1. wurtzite AlN [P63mc], Mg on Al's site next to interstitial H, charge +1, spin 1/2, about Cs symmetry, nucleus: Al with 4 N at 1.87 to 1.91 Å, 1.91 Å from the atom with the most spin, mean of 2 alike: DD-PBE0 on HSE06 geometries quadrupole coupling constant C_Q(²⁷Al) 5.53 MHz, local spin population from Voronoi analysis -0.005 electrons
2. amorphous HfO2 with 6.7 OH groups/nm², surface O atom (bonded to 3 Hf, and to Al of the adsorbate; 2.5 Å below the adsorbate-free surface's top heavy atom) beside intact adsorbed AlHMe2, surface concentration Γ = 0.84 nm⁻²: PBEsol ΔSCF on r2SCAN+rVV10 geometries (remark: its lab check passed, but had no case like this; one small patch, and a learned potential made the glass) O 1s BE (vs. E_vac of the adsorbate-free surface, one-point calibration to experiment) 535.19 eV, O 1s binding energy shift relative to the substrate peak 0.68 eV
3. ordered Ga0.5Al0.5Sb [P-4m2], calcium on the aluminum site, atomically ordered alloy: DD-RSH-CAM (remark: spin-orbit coupling matters here, and is left out; may be too deep; this method missed its lab check) E(0/-) - E_VBM 0.20 eV, E_CBM - E(0/-) 0.96 eV
4. V2N [P-31m], dissolved Si, rich limits set by the pure elements or spontaneous vacancies, ignoring other compounds: PBEsol on r2SCAN geometries (remark: the same calculation in r2SCAN missed its lab check) equilibrium activation energy Q for diffusion via V vacancies in the V-rich limit, measured from its lowest-energy site 5.14 eV, equilibrium E_a for V-vacancy-assisted diffusion from the ground-state site, N-rich 3.45 eV
5. the reaction SiH3CH3* → CH3* + SiH3* on Si-terminated tetragonal MoSi2(112) precovered with 12.1 O per nm², 1.24 nm² cell: harmonic transition-state theory on RPBE//rev-vdW-DF2 (remark: the layer has a lower arrangement that the search missed; the surface itself rearranges; may include a further rebuilding of the surface; only an estimate, as no saddle converged) log10(s_r) at 300 °C, with s_r the reactive sticking coefficient without blocking by the layer -20.7
6. ferroelectric Pca2_1 Hf0.5Zr0.5O2(001) film sandwiched between Ta-terminated TaN(111) electrodes under short-circuit conditions, 8 cation planes thick, ordered alloy, rock-salt TaN strained to fit the film, abrupt single-domain model, polarization counted from cubic fluorite, with 1 O removed for each outermost cation at its top interface, polarized away from the top interface: LDA on r2SCAN+rVV10 geometries (remark: not checked against measurements) electric field across the film thickness (negative when opposing the polarisation) 1.9 MV/cm
7. Ti2AlN [P63/mmc], F(i) diffusion, along [001], the slowest diffusion direction: PBEsol + harmonic transition-state theory on rescaled r2SCAN geometries and vibrations (remark: not checked against measurements; one saddle of the network is mostly a move of host atoms, with an assumed prefactor) log10 of the diffusion coefficient in m²/s at 100 °C -77.1, log10 of the diffusion coefficient in m²/s at 400 °C -45.0, log10 of the diffusion coefficient in m²/s at 800 °C -30.2, Arrhenius activation energy E_a of diffusion at 400 °C 5.33 eV, log₁₀[D₀/(m² s⁻¹)] at 400 °C -5.1
8. pristine α-Al2O3(1-102), surface Al atom (bonded to 5 O, and to S of the adsorbate; 0.2 Å below the adsorbate-free surface's top heavy atom) beside intact adsorbed EtSH, surface concentration Γ = 0.82 nm⁻²: r2SCAN ΔSCF on r2SCAN+rVV10 geometries (remark: its lab check passed, but had no case like this; at best metastable, as a reacted form is lower) Al 2p3/2 binding energy shift relative to the substrate peak -0.03 eV, initial-state contribution to the Al 2p3/2 core-level shift relative to the substrate peak -0.02 eV, screening component of the substrate-referenced aluminum 2p3/2 binding-energy shift -0.01 eV